Simulation summary

| Crystal | Space group | System | Method | Energy in LDA above the lower structure in its try's report [meV per atom] |
|---|---|---|---|---|
| NaMoO2(PO4) | Fddd, #70 | compare: structure | LDA against the same structure | 36 |
| CaAl2O4 | P21/m | compare: structure | LDA against the same structure | 15 |
| CsCl-type ruthenium monosilicide | - | compare: structure | LDA against the same structure | -10 |
| SrO2 | I4/mmm | compare: structure | LDA against the same structure | 16 |